Simulation summary

## 2H-WS2 (P63/mmc) with Cl on 1.56% of the S sites (5.7×10²⁰ cm⁻³), bulk layered crystal, periodic array of neutral dopants, at the undoped r2SCAN+rVV10 lattice, site symmetry m, no spin-orbit coupling
TASK on r²SCAN+rVV10 geometries results
remark: not checked against measurements; another form is close in energy, and other methods may prefer it
Cl contribution to the conduction band minimum: 1.7 %
exchange splitting of the conduction band minimum (minority minus majority spin): -0.001 eV

## SiH2Cl2* → SiH2Cl* + Cl* on the Ni-terminated δ-Ni2Si(100) surface (b < a < c setting) with 13.4 Si/nm² preadsorbed, supercell area of 1.05 nm²
optB88-vdW//rev-vdW-DF2 results
remark: the same calculation in rev-vdW-DF2 missed its lab check on clean surfaces' barriers; the surface itself rearranges
activation barrier relative to the adsorbed reactant: 0.44 eV
reverse barrier height, E_b,rev, from products at infinite separation on the surface: 1.71 eV
energy of the activated complex relative to the reactant in the gas phase: -0.07 eV

## antipolar orthorhombic (Pbca) HfO2 with Sc on 6.25% of the cation sites and Mo on 3.12% of the cation sites, stress-free, one quasi-random Hf29Sc2MoO64 cell
DFT (LDA) results
remark: not checked against measurements
E − E_Pca2_1: -16.4 meV per formula unit

## cubic Y2O3, Al–Zr defect pair (Al_{Y}–Zr_{Y}), charge 0, spin 1/2, on the Y site with 6 O at a mean 2.28 Å and the Y site with 6 O at a mean 2.28 Å, about C1 symmetry, nucleus: Al with 4 O at 1.82 to 1.86 Å, part of the defect, 3.26 Å from the atom with the most spin
DFT-HSE06 results
remark: the isotropic part lacks core polarization
isotropic ²⁷Al HFCC: 35.5 MHz
axial part b of the aluminum-27 hyperfine interaction (A∥ = A_iso + 2b): 0.51 MHz

## a-SiO2 (4.1 OH/nm²), C atom (in C5H5Zr; bonded to H, 2 C and Zr; one of 5 alike) of the adsorbed product of the step O-H* + (O)2Zr(C5H5)(NMe2)* → (O)3Zr(C5H5)* + HNMe2 (earlier: ZrCp(NMe2)3 binds at O-H and loses NMe2 as HNMe2, then the grafted group loses NMe2 as HNMe2 to another O-H), at a coverage of 0.69/nm²
r²SCAN+rVV10 results
remark: one small patch, and a learned potential made the glass; the surface is metastable, as it has a lower form; the product may have lower forms
d_C-H: 1.08 angstrom
d_C-C: 1.41 angstrom
d_C-Zr: 2.53 angstrom
vertical distance above the highest heavy atom of the adsorbate-free surface: 2.4 angstrom

## supported Ag_6 cluster on bare InP(110), most stable structure located, not reacted with the substrate
DFT-PBEsol results
remark: the same calculation in r2SCAN+rVV10 missed its lab check; includes a change of depth between the clusters; a larger cell may hold a lower, longer shape
energy to split into supported clusters of 4 and 2 atoms: -0.33 eV

## initially bare amorphous InGaZnO4, after adsorbing 3.4 HF per nm², 1.16 nm² cell
r²SCAN+rVV10 results
remark: a rebuilt layer, which a real surface needn't reach; one patch of a glass that a learned potential made
mean net atomic charge (Bader) before modification, surface O that gains 1 added H neighbours: -1.22 e
q_O from Bader analysis, averaged over surface O with 1 bonded added H, after modification: -1.26 e
mean length of the intact back bonds to Ga, In, Zn before the modification (surface O bonded to 1 H of the added atoms): 1.887 Å
mean length of the intact back bonds to Ga, In, Zn after the modification (surface O bonded to 1 H of the added atoms): 1.971 Å

## diamond cubic Si (Fd-3m), interstitial N next to interstitial O, net spin 1 μB at charge 0 and 0 μB at charge -1
DD-r²SCAN results
remark: one charge is never the lowest (negative U)
mass-weighted atomic displacement between the relaxed 0 and -1 charge states: 2.30 amu^½ Å
ΔR_max between charge states 0 and -1: 0.29 angstrom

## 4H-SiC, substitutional Re on the Si site (Re_{Si}), 4H phase, 1×10²⁰ defects/cm³ on Si h sites, +1 charge state, spin moment 2 μ_B each, excluding scattering by free carriers, isotropic average
PBEsol (partly with r²SCAN force constants) + T-matrix and Boltzmann transport results
remark: the same calculation in r2SCAN missed its lab check on dopants that give free carriers; the defect's scattering is probably a little low; leaves out scattering by the defect's spin or reorientation; from a small supercell, whose images affect the defect strongly
lattice thermal conductivity κ_L at 200 K: 170 W/(m·K)
lattice thermal conductivity κ_L at 400 K: 102 W/(m·K)
lattice thermal conductivity κ_L at 600 K: 75.5 W/(m·K)

## interstitial O near the Si(001)/SiO2 interface, 1.3 Å into the Si from interface 1, bonded to 2 Si at charge 0
HISS results
remark: one site in one model; shallow levels aren't counted; the defect moves or rebonds away from this site
single stable charge state over the full range of E_F in the Si gap: 0.00 e

## amorphous InGaZnO4 with one added Ni atom, charge q = +3, E_F − E_VBM = E_g/2, mean of the per-cell minimum-energy sites
DD-PBE0 on r²SCAN geometries results
remark: not checked against measurements; a learned potential made the glass
E_sol vs. isolated Ni atom: -5.61 eV

## amorphous oxide with a metal composition of In:Ga:Zn = 1:1:2, Zn atom (neighbours O at 1.99, 2.00 and 2.01 Å; H at 1.60 Å; nearest metal Zn at 2.66 Å; 1.6 Å from the defect) at interstitial H (charge -1; as H on metal; nearest metals Zn at 1.6 Å, Zn at 1.9 Å, Ga at 2.5 Å, Zn at 2.6 Å and Ga at 3.0 Å)
HSE06 ΔSCF on r²SCAN geometries results
remark: not checked against measurements; a learned potential made the glass; usually not the lowest form at this charge; without the cell's charged background, about 0.2 eV higher per unit of positive charge
Zn 2p core-level shift (CLS) from the mean Zn binding energy in the pristine film: 0.00 eV

## [Zr(C6H5O7)(H2O)5]+ in water, square antiprismatic, singlet, ligand bound by 1 alcohol O and 2 carboxyl O, protonated at carboxyl O; ligand, in any protonation state: citrate
B3LYP-D4/C-PCM with 12 explicit outer waters results
mean interatomic distance from Zr to the ligand's alcoholic O: 2.074 angstrom
average Zr–O bond distance for coordinated carboxy groups: 2.171 angstrom
⟨r(Zr–OH2)⟩: 2.281 angstrom
no. of H-bonds donated to outer H₂O: 9
total number of HBs accepted from the outer solvating waters: 6

## B diffusion into the Co/Si-terminated CoSi2(110) surface, B coverage 1.2 × 10¹⁴ cm⁻², on-surface → subsurface (to 2.15 Å depth), lowest-energy site for each
rev-vdW-DF2 + harmonic transition-state theory results
remark: not checked against measurements
decimal logarithm of the rate constant k in reciprocal seconds at 200 °C: 9.1
decimal logarithm of the rate constant k in reciprocal seconds at 300 °C: 9.8
decimal logarithm of the rate constant k in reciprocal seconds at 400 °C: 10.3

## β-Si3N4(0001) with 6.0 NH2 and 6.0 NH per nm², etch step (*N)2(*NH)Si(CF3) + HF(g) + H2O(g) → (*N)2SiF(CF3) + *NH2 + H2O(g) (HF breaking the Si-N back bond (to *NH), with H2O as the proton's relay), 1.50 nm² cell
r²SCAN+rVV10 results
remark: not checked against measurements; the path runs on past a lower adduct
energy of reaction for infinitely separated reactants and products: 1.20 eV
energy of reaction from infinitely separated reactants to surface-bound products prior to desorption: 0.75 eV
energy required to desorb the volatile reaction product: 0.45 eV

## zinc-blende GaP (F-43m), substitutional Cl on the P site (Cl_{P}), neutral, Cl relaxed off-center, defect concentration 1 × 10²⁰ cm⁻³
r²SCAN + T-matrix and Boltzmann transport results
remark: this method missed its lab check; rough, as an atom is too loosely held to be harmonic
lattice thermal conductivity (T = 300 K, boundary mean free path Λ_b = 20 nm): 5.13 W/(m·K)
lattice thermal conductivity (T = 300 K, boundary mean free path Λ_b = 100 nm): 8.80 W/(m·K)
lattice thermal conductivity (T = 300 K, boundary mean free path Λ_b = 1000 nm): 12.9 W/(m·K)

## amorphous In-Zn oxide (In:Zn = 1:5), O atom (of a hydroxyl; neighbours Zn at 1.97 Å (which has 5 O), Zn at 2.05 Å (5 O), Zn at 2.09 Å (5 O); H at 0.969 Å; 0.97 Å from the defect) at interstitial H (charge +1; as a hydroxyl; nearest metals Zn at 2.4 Å, Zn at 2.5 Å, Zn at 2.5 Å, Zn at 2.6 Å and Zn at 2.6 Å)
HSE06 on r²SCAN geometries results
remark: such values missed their lab check; a learned potential made the glass; includes a lasting rearrangement of the glass
¹⁷O quadrupole coupling constant (C_Q): -6.69 MHz
η_Q: 0.11

## Ti(C6H6)2 adsorbed on Si-terminated C54-TiSi2(111) precovered with 3.9 N(CH3)2 per nm², 1.82 nm² cell
r²SCAN+rVV10//rev-vdW-DF2 results
remark: the same calculation in rev-vdW-DF2 missed its lab check on clean surfaces
adsorption energy ΔE_ads (exothermic negative): -0.59 eV

## wurtzite GaN, substitutional Mg on the Ga site (Mg_{Ga}), charge -1, C3v symmetry, local vibrational mode: the highest of 2, 2-fold degenerate, in a phonon gap
HSE06 at r²SCAN's lattice results
remark: its lab check passed, but had no case like this
harmonic frequency ω: 375 1/cm

## the reaction NH3* + F* → NH2* + HF* on Si/Ti-terminated Ti5Si3(0001)
RPBE//rev-vdW-DF2 results
remark: the program warned about an electronic state
activation barrier with respect to the separately adsorbed reactants: 2.12 eV

## TaN (P-62m), bound He–vacancy pair, with the vacancy on the N site,, helium with 3 Ta and 1 N in its coordination shell
DFT-r2SCAN results
remark: rough, from a coarse k-mesh
relaxation volume: 2.4 Å3

## bare monoclinic-phase ZrO2 (-111) substrate, B atom (bonded to 3 Cl, and to O of the surface) of intact adsorbed BCl3, at a coverage of 0.75/nm²
r²SCAN ΔSCF on r²SCAN+rVV10 geometries results
remark: not checked against measurements
E_B(B 1s) − E_B(B 1s of B bonded to 3 Cl in gas-phase BCl3): -2.34 eV
initial-state contribution to the boron 1s chemical shift from boron with 3 bonded chlorine neighbours in BCl3 vapour: -0.96 eV
electronic relaxation part of the boron 1s XPS shift, referenced to B attached to 3 Cl in BCl3 vapour: -1.38 eV

## Ga2O3 in the amorphous state, O atom (bonded to 3 Ga; 3.01 Å from the defect) at an O vacancy (charge 0; the missing O was bonded to 3 Ga; nearest metals Ga at 1.4 Å, Ga at 1.5 Å, Ga at 2.8 Å, Ga at 3.2 Å and Ga at 3.3 Å)
HSE06 on r²SCAN geometries results
remark: such values missed their lab check; a learned potential made the glass
¹⁷O quadrupole coupling constant (C_Q): 4.46 MHz

## zinc-blende Si0.5Ge0.5, substitutional Ag on the Si site (Ag_{Si}), an ordered alloy, charge -2, spin 1/2, about C1 symmetry, nucleus: Ge with 4 Si at 2.40 to 2.41 Å, 3.89 Å from the atom with the most spin
DFT-HSE06 results
remark: the isotropic part lacks core polarization
⁷³Ge hyperfine principal value A_1 (ordered by increasing magnitude): -11.4 MHz
intermediate-magnitude principal value of the ⁷³Ge hyperfine tensor: -11.8 MHz
⁷³Ge principal hyperfine coupling constant (largest in magnitude): -17.2 MHz

## SiH3OC(CF3)(CHC(CF3)(O))/Rh(100)
r²SCAN+rVV10//rev-vdW-DF2 results
remark: the same calculation in rev-vdW-DF2 missed its lab check; some starts fell apart, so it may be short-lived
adsorption energy ΔE_ads (exothermic negative): -3.39 eV
ΔE_form against gas-phase H2O, CH4, SiH4, HF and H2: 6.92 eV

## amorphous Si4O5N2, reaction Si-O + HBr → Si-Br + H-O of one molecule with one Si-O bond, at one 1.66 Å bond picked as typical, with the attacked Si bonded to 3 O and 1 N, and the leaving O to 2 Si at an angle of 93° to the bond, at the transition state
r²SCAN+rVV10 results
remark: a learned potential made the glass; the attacked bond doesn't fully break
Bader atomic charge Q of the attacked silicon centre: 3.18 e
net Bader charge on the departing O: -1.51 e
net atomic charge of the molecule's Br from Bader analysis: -0.56 e
Bader effective charge of the H atom that undergoes transfer: 0.48 e

## cubic diamond (C), Al–Si defect pair (Al_{C}–Si_{C}), lowest formation energy configuration for each q
DD-r²SCAN results
remark: the pair may not be bound
relaxation volume ΔV_rel of the 0 charge state: 17.6 Å3
formation energy sensitivity to equibiaxial tensile strain in the (001) plane for the defect with charge 0, ∂E_form/∂ε: -923 meV/%
strain derivative of the defect formation energy for uniaxial stress along [110] (tensile strain positive), charge state 0, minimum over defect orientations: -569 meV/%
highest slope of formation energy vs. tensile strain among defect orientations, uniaxial stress along [110], charge 0: -344 meV/%

## the reaction 1/3 [CuCl]3(g) + 1/6 (CH3)3CNH2(g) → Cu(s) + 1/6 CH3CCH(g) + 1/6 HCN(g) + HCl(g)
rev-vdW-DF2 results
remark: this method missed its lab check, putting depositions too far uphill
electronic energy change of the reaction, ΔE: 0.67 eV
Gibbs free energy of reaction at 200 °C and 1 bar partial pressure of each gas: 0.03 eV
Gibbs free energy of reaction at 300 °C and 1 bar partial pressure of each gas: -0.08 eV
Gibbs free energy of reaction at 400 °C and 1 bar partial pressure of each gas: -0.19 eV

## hydroxylated (001) face of monoclinic-phase HfO2 bearing 7.6 bridging OH groups per square nanometer, C atom (bonded to 3 H and N; one of 2 alike) of intact adsorbed HNMe2, at a coverage of 0.95/nm²
r²SCAN on r²SCAN+rVV10 geometries results
ground-state partial charge on C from Bader analysis: 0.23 e
Bader charge of C with the core hole (hole charge included): -0.82 e
screening electrons gained by the adsorbate with the core hole (Bader count, which overstates charge transfer): 0.13
difference between the highest and lowest initial-state C 1s shifts of like atoms: 0.32 eV

## gas-phase reaction [AlMe2(OAc)]2 → 2 AlMe2(OAc)
a collision-limit estimate on ωB97M-V//PBE0-D3(BJ) results
remark: not checked against measurements
log10 of an upper bound on the high-pressure rate constant in s⁻¹ at 200 °C: 5.2
log10 of an upper bound on the high-pressure rate constant in s⁻¹ at 300 °C: 7.5
log10 of an upper bound on the high-pressure rate constant in s⁻¹ at 400 °C: 9.1

## gaseous Mg(OiPr)2, name: diisopropoxomagnesium
ωB97M-V without VV10//ωB97X-D3(BJ) results
dipole moment: 0.01 D

## F/AlN(0001) at θ = 0.75 F per surface Al, C atom (bonded to 3 H and N; C-N 1.49 Å; one of 2 alike) of intact adsorbed Hf(NMe2)4, at a coverage of 1.00/nm²
r²SCAN on r²SCAN+rVV10 geometries results
remark: the slab has an unscreened polarization field; partly dissociated, with a bond stretched by over 18%; a bond of the surface opens
ground-state partial charge on C from Bader analysis: 0.24 e
Bader charge of C with the core hole (hole charge included): -0.86 e
screening electrons gained by the adsorbate with the core hole (Bader count, which overstates charge transfer): 0.13
difference between the highest and lowest initial-state C 1s shifts of like atoms: 0.20 eV